DFT results

Crystal & Symmetry & Case & Method & Remark & Result \\
\hline
A15 tungsten & - & - & optB88-vdW & doubtful & density of states within about 0.4 eV of the Fermi level 0.408 states/eV per atom \\
monoclinic Zr$_{4}$GaGe$_{7}$ & C2 & zinc substituting for gallium, substitution level 1/4 & LDA & - & density of states within about 0.4 eV of the Fermi level 0.252 states/eV per atom \\
orthorhombic Ge$_{3}$C$_{2}$ & Imm2 & - & PBEsol & - & density of states within about 0.4 eV of the Fermi level 0.092 states/eV per atom \\
triclinic Cu$_{3}$Nb$_{2}$O$_{8}$ & P$\bar{1}$ & cobalt substituting for niobium, substitution level 1/4 & PBEsol & not the ground state & density of states within about 0.4 eV of the Fermi level 0.421 states/eV per atom; spin polarisation near the Fermi level -15.54 %; net spin moment of the cell 2.1 μB; largest spin moment on one atom 0.730 μB \\
rhombohedral CoAg$_{2}$Al$_{2}$ & R3m & - & PBEsol & - & density of states within about 0.4 eV of the Fermi level 0.621 states/eV per atom; spin polarisation near the Fermi level -31.44 %; largest spin moment on one atom 1.011 μB \\
monoclinic Sc$_{6}$BSe$_{5}$ & C2/m & bromine substituting for selenium (site 3 of 3), substitution level 1/15 & SCAN+rVV10 & - & density of states within about 0.4 eV of the Fermi level 0.446 states/eV per atom \\
Hf2Zr5C3N4 & Cm & neutral Zr vacancy (site 1 of 5), 42-atom cell & OFR2 & - & density of states within about 0.4 eV of the Fermi level 0.236 states/eV per atom \\
cubic Co$_{4}$InSe$_{8}$ & F$\bar{4}$3m & germanium substituting for indium, substitution level 1/4 & HISS & - & density of states within about 0.4 eV of the Fermi level 0.242 states/eV per atom \\
tetragonal zirconium monosulfide & P4/nmm & - & PBEsol & - & density of states within about 0.4 eV of the Fermi level 0.588 states/eV per atom \\
orthorhombic LaYRu$_{2}$Zn & Imm2 & neutral yttrium monovacancy, calculated in a cell of 30 atoms & r2SCAN & - & density of states within about 0.4 eV of the Fermi level 0.622 states/eV per atom \\
orthorhombic TiWO$_{5}$ & Pmm2 & gallium substituting for titanium, 25% Ga-doped & PBEsol & - & density of states within about 0.4 eV of the Fermi level 0.279 states/eV per atom \\
monoclinic Sc$_{8}$AgGa$_{2}$ & C2/m & - & LDA & - & density of states within about 0.4 eV of the Fermi level 1.285 states/eV per atom \\
A15 W$_{3}$Si & Pm$\bar{3}$n & - & WC & - & density of states within about 0.4 eV of the Fermi level 0.438 states/eV per atom \\
MgSnIn4Se8 & R3m & - & rev-vdW-DF2 & - & density of states within about 0.4 eV of the Fermi level 0.226 states/eV per atom \\
Ag12InSn3 & P4/mmm & neutral Sn vacancy (site 1 of 2), 32-atom cell & HSEsol & doubtful & density of states within about 0.4 eV of the Fermi level 0.286 states/eV per atom \\
trigonal SrPt$_{2}$B & P3$_{2}$12 & chlorine substituting for boron, substitution level 1/9 & mTASK & - & density of states within about 0.4 eV of the Fermi level 0.270 states/eV per atom \\
tetragonal VNi & P4/nmm & neutral nickel-on-vanadium antisite defect, calculated in a cell of 32 atoms & r2SCAN & - & density of states within about 0.4 eV of the Fermi level 0.889 states/eV per atom; spin polarisation near the Fermi level -1.05 %; net spin moment of the cell 3.142 μB; largest spin moment on one atom 0.786 μB \\
orthorhombic Y$_{3}$AlC$_{3}$ & Pmma & oxygen substituting for carbon (next to 1 Al), substitution level 1/12 & HSE06 & - & density of states within about 0.4 eV of the Fermi level 0.247 states/eV per atom \\
Sr2Ni2As2N & P-1 & - & r2SCAN & - & density of states within about 0.4 eV of the Fermi level 0.586 states/eV per atom \\
Heusler TiCu$_{2}$In & - & - & MS1 & - & density of states within about 0.4 eV of the Fermi level 0.440 states/eV per atom \\
hexagonal NbNi$_{2}$Al & P6$_{3}$/mmc & neutral nickel-on-niobium antisite defect, calculated in a cell of 32 atoms & HSE06 & - & density of states within about 0.4 eV of the Fermi level 0.387 states/eV per atom \\
orthorhombic CuNiIrS$_{4}$ & Imma & rhodium substituting for iridium, substitution level 1/4 & vdW-DF-C09 & - & density of states within about 0.4 eV of the Fermi level 0.510 states/eV per atom \\
trigonal Ir$_{2}$Al$_{3}$ & P$\bar{3}$m1 & neutral aluminum interstitial, calculated in a cell of 45 atoms & HSE06 & - & density of states within about 0.4 eV of the Fermi level 0.401 states/eV per atom \\
4Hb-TaS2 & P63/mmc & Ca substituting for Ta (site 1 of 2), 1 in 12 & HSE06+D3(BJ) & - & density of states within about 0.4 eV of the Fermi level 0.371 states/eV per atom \\
6R-tantalum diselenide & - & calcium substituting for tantalum (site 2 of 2), substitution level 1/8 & optPBE-vdW & - & density of states within about 0.4 eV of the Fermi level 0.508 states/eV per atom \\
tetragonal MgPd$_{5}$Ga & P4/mmm & - & r²SCAN+D3(BJ) & - & density of states within about 0.4 eV of the Fermi level 0.608 states/eV per atom \\
orthorhombic magnesium silicide & Pnma & - & PBEsol & - & density of states within about 0.4 eV of the Fermi level 0.229 states/eV per atom \\
orthorhombic Sc$_{3}$In$_{5}$ & Cmmm & - & r²SCAN+SOC & - & density of states within about 0.4 eV of the Fermi level 0.571 states/eV per atom \\
monoclinic Pt$_{11}$In$_{5}$ & P2/m & - & r²SCAN+SOC & - & density of states within about 0.4 eV of the Fermi level 0.401 states/eV per atom \\
ZrGa2-type TiAl$_{2}$ & - & - & rev-vdW-DF2 & - & density of states within about 0.4 eV of the Fermi level 0.483 states/eV per atom \\
orthorhombic copper(III) oxide & Cmmm & cadmium substituting for copper (site 2 of 3), substitution level 1/12 & PBEsol & - & density of states within about 0.4 eV of the Fermi level 0.635 states/eV per atom; spin polarisation near the Fermi level -4.21 %; net spin moment of the cell 2.062 μB; largest spin moment on one atom 0.133 μB \\
monoclinic Sc$_{4}$InBiO & P2$_{1}$/m & tantalum substituting for scandium (site 1 of 3), substitution level 1/16 & PBEsol & - & density of states within about 0.4 eV of the Fermi level 0.752 states/eV per atom \\